Computed values

Within MACE-MPA-0 (machine-learned potential), GaAlIn2As3Sb (Pm, No. 6) is found to have a bulk modulus K of 53 GPa. La4PN3 (Pm-3m, No. 221) was studied in DFT (PBE), where its bulk modulus K equals 100 GPa. Within HSE06@PBE, a two-dimensional (2D) nanosheet of ordered InBr0.75Cl0.25 is found to have an ionisation energy of 5.16 eV. A Pb_Sb center in a sheet of BiSbTe3 (under +3% of biaxial strain in its plane, 14.3% Pb) was studied in DFT-LDA, where its thickness between the outermost atoms equals 7.192 angstrom, its mean dopant-site bond length (CN = 6) equals 3.206 angstrom and its relative change in area per atom equals 0.000 %. Zn4Hg5S3Te6 (P1) was studied in Stillinger-Weber (force field), where its isotropic shear modulus μ (Hill approximation) equals 20.69 GPa, its VRH-averaged elastic modulus E equals 55.52 GPa, its highest Γ-point phonon frequency of the simulation cell equals 393.2 1/cm, its mixing enthalpy with respect to P3m1 Hg3STe2 and P3m1 Zn3STe2 equals 6.283 meV/atom, its Poisson's ratio (Hill) equals 0.342 and its v_L (polycrystal) equals 3.516 km s⁻¹. Within r2SCAN meta-GGA, Cu2SrSb2 (P4/nmm, No. 129) is found to have a D(E) averaged from about 0.2 eV below to about 0.2 eV above E_F of 0.309 states/eV per atom. As substituting for Si (10-fold site) in RuPdSi4 (R-3m) (25% As) was studied in r2SCAN meta-GGA, where its D(E) averaged from about 0.4 eV below to about 0.4 eV above E_F equals 0.312 states/eV per atom. Within PBEsol+D3(BJ), a H_i⁰ center in Na2H (P-3m1, No. 164) (27-atom cell, H-rich) (remark: doubtful: it includes the strain energy of another functional's geometry) is found to have a formation enthalpy of -0.11 eV. Within r2SCAN meta-GGA, a (110) film of RuNiAl2 (about 10 Å thick, with Ge for the outermost Al) is found to have a calculated energy band gap of 0.00 eV. Within HSE06 hybrid DFT, a (110)-oriented cubic BP surface (4.8 Å film) (remark: doubtful: the step to a band edge, which was taken from another method's bands, may not hold here) is found to have an ionisation energy of 6.14 eV. WMo3SeSTe6 (Pm) was studied in SCAN (remark: doubtful), where its electron band mass equals 0.51 m_e. Within r2SCAN meta-GGA, rutile CrO2 (P42/mnm, No. 136) is found to have a D(E) averaged from about 0.4 eV below to about 0.4 eV above E_F of 0.235 states/eV per atom, a spin polarization near the Fermi level of 100 % and a maximum site-projected spin moment of 2.241 μ_B.